- NiCoZr4 in I422: HSE06 hybrid DFT formation energy -0.15 eV/atom